Calculated properties

GGA-PBEsol predicts that Cs₂MoO₂S₂ (C2/c, #15) (under biaxial strain of -3.6% in the (001) plane) has a lowest Γ-point phonon frequency excluding acoustic modes (imaginary reported as negative) of 25.01 cm^-1, an orientationally averaged electronic relative permittivity εr,∞ of 3.602 and a direction-averaged n(0) of 1.898.
r²SCAN gives CuNi₂Si (I4/mmm, #139) a lowest Γ-point phonon frequency excluding acoustic modes (imaginary reported as negative) of 166.0 cm^-1.
MACE-MPA-0 (machine-learned potential) predicts that CuPt₂Zn (P4/mmm, #123) has a lowest Γ-point phonon frequency excluding acoustic modes (imaginary reported as negative) of 91.16 cm^-1.
HISS gives LiRh₂Si (Fm3̄m, #225) a lowest Γ-point phonon frequency excluding acoustic modes (imaginary reported as negative) of 252.7 cm^-1.
r²SCAN gives rhombohedral BaO₃Ti (P = 5 GPa) a lowest Γ-point phonon frequency excluding acoustic modes (imaginary reported as negative) of 135.1 cm^-1.
r²SCAN gives AsGa₃P₂ (I4̄m2, #119) a lowest Γ-point phonon frequency excluding acoustic modes (imaginary reported as negative) of 82.17 cm^-1.
LDA gives AlSb (P6₃/mmc, #194) a lowest Γ-point phonon frequency excluding acoustic modes (imaginary reported as negative) of 104.3 cm^-1.
HISS gives NaBHfO4 (I-4) (on the lattice of NaBTiO4) a lowest Γ-point phonon frequency excluding acoustic modes (imaginary reported as negative) of 111.7 cm^-1.
r2SCAN+D3(BJ) predicts that I₆MgPb₂ (C2/m, #12) (+1.5% strain applied along the [010] axis) has a lowest Γ-point phonon frequency excluding acoustic modes (imaginary reported as negative) of 15.28 cm^-1.
HSE gives RbLiZnF6 (P312) (+1.5% uniaxial strain along [0001], other dimensions held) a lowest Γ-point phonon frequency excluding acoustic modes (imaginary reported as negative) of -439.7 cm^-1.
PET-OMAD-S (machine-learned potential) predicts that Al₃As₂InSb₂ (R3m, #160) (under biaxial strain of -3% in the (0001) plane) has a lowest Γ-point phonon frequency excluding acoustic modes (imaginary reported as negative) of 37.27 cm^-1.
r²SCAN gives AgInMg₂Se₄ (I4̄2m, #121) (under biaxial strain of -1.5% in the (100) plane) a lowest Γ-point phonon frequency excluding acoustic modes (imaginary reported as negative) of 44.62 cm^-1, an orientationally averaged electronic relative permittivity εr,∞ of 5.607 and a direction-averaged n(0) of 2.368.
GGA-PBEsol gives BaMg₃O₄ (Cmmm, #65) a lowest Γ-point phonon frequency excluding acoustic modes (imaginary reported as negative) of -118.4 cm^-1, an orientationally averaged electronic relative permittivity εr,∞ of 4.006 and a direction-averaged n(0) of 2.002.
GGA-PBEsol gives AlInS₂ (C2/c, #15) a lowest Γ-point phonon frequency excluding acoustic modes (imaginary reported as negative) of 25.60 cm^-1.
r²SCAN predicts that AgFrHgS₂ (I4̄m2, #119) has a lowest Γ-point phonon frequency excluding acoustic modes (imaginary reported as negative) of 14.11 cm^-1.
HSE gives cubic NZr (under biaxial strain of -0.8% in the (111) plane) a lowest Γ-point phonon frequency excluding acoustic modes (imaginary reported as negative) of 512.5 cm^-1.